1. MgCu4Sb2 (space group P42/mnm): DFT (r2SCAN) ρλ figure of merit along the worst transport axis 34.5 ×10⁻¹⁶ Ω m²
2. intermetallic Hf₂VAl₃ (space group P6₃/mmc): DFT (r2SCAN) ρλ figure of merit along the worst transport axis 78.1 ×10⁻¹⁶ Ω m², degree of spin polarization of the current 29 %
3. intermetallic Sc₃Pt (space group Pnma): DFT (r2SCAN) ρλ figure of merit along the worst transport axis 32.1 ×10⁻¹⁶ Ω m²
4. scandium zirconium antimonide Sc₃ZrSb₄ (space group Cmmm): r2SCAN+rVV10 ρλ figure of merit along the worst transport axis 24.6 ×10⁻¹⁶ Ω m²
5. cerium iron nitride Ce₂Fe₁₇N₃ (space group R-3m): DFT (r2SCAN) ρλ figure of merit along the worst transport axis 37.6 ×10⁻¹⁶ Ω m², degree of spin polarization of the current 62 %
6. La3Cu2Si3 (space group Cmcm): DFT (r2SCAN) ρλ figure of merit along the worst transport axis 45.8 ×10⁻¹⁶ Ω m²
7. Y3Mg3Rh2Pt (space group P-62m): DFT (r2SCAN) ρλ figure of merit along the worst transport axis 22.4 ×10⁻¹⁶ Ω m²
8. intermetallic NbRu₅Ga₄ (space group P4/mmm): DFT (r2SCAN) ρλ figure of merit along the worst transport axis 38.8 ×10⁻¹⁶ Ω m²
9. intermetallic SrRhGa₂ (space group R-3m): DFT (r2SCAN) ρλ figure of merit along the worst transport axis 81.6 ×10⁻¹⁶ Ω m²
10. niobium ruthenium silicide Nb₂Ru₅Si (space group Pbam): DFT (r2SCAN) ρλ figure of merit along the worst transport axis 24.4 ×10⁻¹⁶ Ω m²
11. tantalum selenide TaSe₂ (space group P6₃mc): r2SCAN+rVV10 ρλ figure of merit along the worst transport axis 70.8 ×10⁻¹⁶ Ω m²
12. intermetallic Zr₃Pt₃ZnIn₂ (space group Amm2): DFT (r2SCAN) ρλ figure of merit along the worst transport axis 134 ×10⁻¹⁶ Ω m²